| Crystal | Symmetry | System | Functional | Remark | Result |
|---|---|---|---|---|---|
| CrMoN₆W₄ | P1, no. 1 | - | GGA-PBEsol | - | N(E) within ~0.4 eV of EF 0.520 states/eV per atom; spin polarization ratio near the Fermi energy 10.81 %; largest single-site spin moment (m_max) 2.004 μB |
| Ir₃O₈Ru | Cmmm, no. 65 | Ru_{Ir}⁰ (site 1 of 2), 24-atom cell | GGA-PBE | - | N(E) within ~0.4 eV of EF 0.509 states/eV per atom |
| ordered ThAs₀.₂₅P₀.₇₅ | Im3̄m, no. 229 | - | GGA-PBEsol | - | N(E) within ~0.4 eV of EF 0.680 states/eV per atom; G_Hill 50.27 GPa; polycrystalline Young's modulus (Hill) 131.3 GPa; maximum phonon frequency at Γ (simulation cell) 217.1 cm-1; E_mix (ref. ThP and ThAs, both Pm3̄m) 9.387 meV atom⁻¹; ν_VRH 0.306 |
| MoSi₆W₂ | Fmmm, no. 69 | - | r²SCAN | - | N(E) within ~0.4 eV of EF 0.096 states/eV per atom |
| ordered Hf₀.₇₅Ti₀.₂₅N | Pm3̄m, no. 221 | V_{Hf}⁰, 32-atom cell | GGA-PBEsol | - | N(E) within ~0.4 eV of EF 0.346 states/eV per atom |
| CdMn₃Te₆Zn₂ | P312, no. 149 | - | LDA | not the ground state | N(E) within ~0.4 eV of EF 0.568 states/eV per atom; spin polarization ratio near the Fermi energy -10.31 %; largest single-site spin moment (m_max) 3.862 μB |
| Ag₂H₂Pd | I4/mmm, no. 139 | - | GGA-PBEsol | - | N(E) within ~0.4 eV of EF 0.179 states/eV per atom |
| RhSb2Se8 | P-1 | - | GGA-PBE | - | N(E) within ~0.4 eV of EF 0.354 states/eV per atom; G_Hill 16.39 GPa; polycrystalline Young's modulus (Hill) 43.23 GPa; maximum phonon frequency at Γ (simulation cell) 229.5 cm-1; ν_VRH 0.319; vL (polycrystal) 3.263 km/s |
| ScVSi2S2 | P4mm | neutral S vacancy (next to 4 Sc and 1 V), 24-atom cell | GGA-PBE | - | N(E) within ~0.4 eV of EF 0.518 states/eV per atom; spin polarization ratio near the Fermi energy 13.23 %; net μ_spin per cell 1.712 μB; largest single-site spin moment (m_max) 0.841 μB |
| B₂Mo₃ | P4/mbm, no. 127 | Ga_{B}, 1 in 12 | GGA-PBE | - | N(E) within ~0.4 eV of EF 0.553 states/eV per atom |
| alpha-MoSi2 | I4/mmm | Ta substituting for Mo, 20% Ta | LDA | - | N(E) within ~0.4 eV of EF 0.227 states/eV per atom |
| As₂GaIn₂Sb | P3̄m1, no. 164 | V_{Sb}⁰, under -0.8% of biaxial strain in the (0001) plane (on the ordered crystal's own axes), 24-atom cell | PBE+D3(BJ) | - | N(E) within ~0.4 eV of EF 0.442 states/eV per atom |
| Ge₅SiTa₃ | C2, no. 5 | V_{Ta}⁰ (next to 9 Ge and 1 Si), 27-atom cell | r²SCAN+D3(BJ) | - | N(E) within ~0.4 eV of EF 0.313 states/eV per atom |
| PtS₄V | P3̄m1, no. 164 | - | r²SCAN+rVV10 | - | N(E) within ~0.4 eV of EF 0.394 states/eV per atom; spin polarization ratio near the Fermi energy 78.32 %; largest single-site spin moment (m_max) 1.299 μB |
| TaNb2Ru9 | P4/mmm | - | revPBE | - | N(E) within ~0.4 eV of EF 1.139 states/eV per atom |
| Cl₂Sb₂WZr | P6̄m2, no. 187 | Se_{Cl}, 25% Se | GGA-PBE | - | N(E) within ~0.4 eV of EF 0.613 states/eV per atom |